When a surface Al atom (bonded to 6 O; 0.7 Å below the adsorbate-free surface's top heavy atom) beside the adsorbed product of the step SiMe3(NMe2) → SiMe3* + NMe2* on bare (0001) surface of α-Al2O3 (adsorbed at an areal density of 0.73/nm²) is calculated with r2SCAN ΔSCF on r2SCAN+rVV10 geometries (remark: its lab check passed, but had no case like this; its calibration, in a metal, may not carry over; the product may have lower forms), the E_B(Al 2p3/2) (adsorbate-free surface E_vac = 0, calibrated to one experimental line) is 78.56 eV.